Simulation summary

freestanding ZrO2 membrane with (101) faces and 7 cation layers, derived from the polar oIII polymorph (Pca2_1), c as the polar axis, unpassivated by HSE06 on r2SCAN+rVV10 geometries (remark: not checked against measurements; includes the effect of the field from its faces' net charge; it may have no barrier to the lower form; only metastable) => excess energy per surface area (mean of both faces, relative to the crystal) 1.768 J/m², energy relative to the bulk monoclinic (P21/c) phase 647.3 meV per cation
isolated HfO2(011) slab of 5 cation layers cleaved from the bulk polar orthorhombic Pmn21 phase, indexed on a 3.4 × 5.1 × 3.8 Å cell, in-plane lattice relaxed, with areas as cut, bare, faces named by its polarization as cut by r2SCAN+rVV10 (remark: not checked against measurements; the film left that phase as it relaxed, and what it became depends on the search) => excess energy per surface area (mean of both faces, relative to the crystal) 1.071 J/m², energy relative to the bulk monoclinic (P21/c) phase 400.3 meV per cation, vacuum level at the polarization's positive face minus that at its negative face 0.00 eV
a free-standing (011) film of 8 cation layers cut from polar orthorhombic (Pca21) Hf0.5Zr0.5O2, polar axis c, Hf and Zr in alternate planes, with 2 × (OH⁻ added on the positive face and H⁺ added on the negative face) per 37 Å² cell by HSE06 on r2SCAN+rVV10 geometries (remark: not checked against measurements; includes the effect of the field from its faces' net charge) => excess energy per surface area (mean of both faces, relative to the crystal and free H2O at 0 K) 1.061 J/m², energy relative to the bulk monoclinic (P21/c) phase and free H2O at 0 K 376.8 meV per cation